crystal & case & functional & average C-W bond length to the surface [Å] & average O-W bond length to the surface [Å] & mean Bader (QTAIM) charge of a molecule's largest adsorbed fragment [e] & dipole moment change per cell with respect to the uninhibited surface (positive end outward = positive) [e Å] \\
\hline
bare W(110) slab & full inhibitor layer of butanal (bound by butanal → C4H7O* + ½ H2), 1.48 nm² supercell, coverage of 4.0 molecules/nm² & r²SCAN+rVV10 & 2.38 & 2.09 & -1.17 & 0.91 \\